We ran DFT (r2SCAN) on Mg5Pt4Au(001) surface (space group P4/mmm, No. 123) (outermost layer a half layer of Au, subsurface Mg) and found that its outward relaxation of surface Au atoms relative to the slab center is -0.13 angstrom.
When the (100) surface of Cu2CdGeTe2Se2 (space group C2) (ending in half a plane of Cu over TeSe) is calculated with r2SCAN+rVV10, the outward relaxation of surface Cu atoms relative to the slab center is -1.19 angstrom.
When C4H12N2O10P2V2(001) surface (space group P21/c, No. 14) (outermost layer a half layer of H, subsurface 2 H and VO) is calculated with r2SCAN+U+rVV10, the outward relaxation of surface H atoms relative to the slab center is -0.09 angstrom.
We ran DFT (r2SCAN) on ordered Fe3Ge0.5Si0.5(101) surface (space group P4/mmm, No. 123) (outermost layer a half layer of Fe, subsurface 2 Fe and GeSi) and found that its outward relaxation of surface Fe atoms relative to the slab center is -0.24 angstrom.
We ran DFT (r2SCAN) on Hf4ZrC4(110) surface (space group I4/m, No. 87) (outermost layer a half layer of Zr, subsurface HfC) and found that its outward relaxation of surface Zr atoms relative to the slab center is -0.17 angstrom.
We ran DFT (r2SCAN) on LaRh3(0001) surface (space group R-3m, No. 166) (outermost layer a half layer of Rh, subsurface La) and found that its outward relaxation of surface Rh atoms relative to the slab center is -0.17 angstrom.
We ran DFT (r2SCAN) on TiFe6Ge6(0001) surface (space group P6/mmm, No. 191) (outermost layer a half layer of Ge, subsurface Ge) and found that its outward relaxation of surface Ge atoms relative to the slab center is 0.10 angstrom.
When La3Ni4Al2(010) surface (space group C2/m, No. 12) (outermost layer La3Ni4Al2, subsurface La3Ni4Al2) is calculated with DFT (r2SCAN), the outward relaxation of surface La atoms relative to the slab center is 0.16 angstrom and the outward relaxation of surface Al atoms relative to the slab center is -0.04 angstrom.
When MnFeSi2O6(001) surface (space group C2/c, No. 15) (outermost layer O, subsurface O and O) is calculated with r2SCAN+U, the outward relaxation of surface O atoms relative to the slab center is -0.51 angstrom.
We ran DFT (r2SCAN) on the (110) surface of Li2AgSb (space group F-43m) (ending in Li2AgSb over Li2AgSb) and found that its outward relaxation of surface Ag atoms relative to the slab center is -0.36 angstrom and its outward relaxation of surface Sb atoms relative to the slab center is 0.17 angstrom.
We ran DFT (r2SCAN) on the (001) surface of SiO2 (space group P21/c) (ending in O over SiO) and found that its outward relaxation of surface O atoms relative to the slab center is -1.21 angstrom.
When Ni5Pt(110) surface (space group C2/m, No. 12) (outermost layer a half layer of Ni, subsurface Ni, Ni and Pt) is calculated with DFT (r2SCAN), the outward relaxation of surface Ni atoms relative to the slab center is -0.21 angstrom.
When rock salt DySb(111) surface (outermost layer a half layer of Dy, subsurface Sb) is calculated with r2SCAN+rVV10, the outward relaxation of surface Dy atoms relative to the slab center is -0.52 angstrom.
We ran DFT (r2SCAN) on Ru2Si(001) surface (space group Pnma, No. 62) (outermost layer Ru, subsurface Si) and found that its outward relaxation of surface Ru atoms relative to the slab center is -0.26 angstrom.
We ran DFT (r2SCAN) on the (10-12) surface of TiTe (space group P63/mmc) (ending in Te over 2 Ti) and found that its outward relaxation of surface Te atoms relative to the slab center is 0.16 angstrom.
We ran DFT (r2SCAN) on LaAsS(100) surface (space group Pnma, No. 62) (outermost layer S, subsurface La) and found that its outward relaxation of surface S atoms relative to the slab center is 0.05 angstrom.